Simulation summary

Ru2PtNi9 (space group #123) by PET-OMat-S (machine-learned potential) -> V/N 11.8 A^3/atom
K2NaCl3 (space group P-3m1), +2.4% biaxial strain in the (0001) plane by DFT-PBE -> V/N 29.7 A^3/atom